DFT results

Task: estimate the HSE result for AgAuO2 [P21/c].
Answer: computed min. direct gap 2.10 eV, computed SOC-corrected band gap 1.86 eV and computed E<sub>g</sub>^dir (with SOC) 2.14 eV

Task: estimate the r²SCAN result for Cu2NiSiS4 [Fmm2].
Answer: PDOS(E<sub>F</sub>) of copper 3d orbitals per eV per atom of Cu 0.10, PDOS(E<sub>F</sub>) of nickel 3d orbitals per eV per atom of Ni 0.86, PDOS(E<sub>F</sub>) of silicon 3p orbitals per eV per atom of Si 0.040 and PDOS(E<sub>F</sub>) of sulfur 3p orbitals per eV per atom of S 0.087

Q: What does r²SCAN give for RhPd<sub>14</sub>Ga [Amm2, no. 38]?
A: The net magnetization is 0.33 μ_B/atom.

Q: What does r2SCAN+U give for CuNi2TeO6 [P1]?
A: The V/N is 10.5 Å^3/atom.

Q: What does r2SCAN+U give for CoFe<sub>3</sub>Sb<sub>2</sub>(PO<sub>4</sub>)<sub>6</sub> [R3, no. 146]?
A: The E<sub>hull</sub> is 73 meV per atom, the ρ<sub>calc</sub> is 3.66 g/cm³ and the energy of formation including the spin-orbit interaction is -2.083 eV atom⁻¹.

Q: What does r²SCAN give for CaNiIr<sub>2</sub>Ga<sub>4</sub> [R-3m, no. 166]?
A: The CIELAB lightness is 79, the a* coordinate in CIELAB color space is 2, the CIELAB b* (+ yellow, − blue) is 9 and the C* (CIELAB color) is 9.

Task: estimate the r²SCAN result for Ca<sub>2</sub>Pt<sub>3</sub>GaSi<sub>4</sub> [P-4m2, no. 115].
Answer: CIELAB lightness 75, a* coordinate in CIELAB color space 10, CIELAB b* (+ yellow, − blue) 3 and C* (CIELAB color) 10

Task: estimate the r²SCAN result for Mg<sub>2</sub>Pt<sub>5</sub>B [I4mm, no. 107].
Answer: V/N 15.8 Å^3/atom